## Ti-Ru-Pt compound Ti$_3$Ru$_2$Pt [P4/mmm], (110) facet, 6.6 Å thick layer
r2SCAN results
density of states within about 0.2 eV of the Fermi level: 0.590 states/eV per atom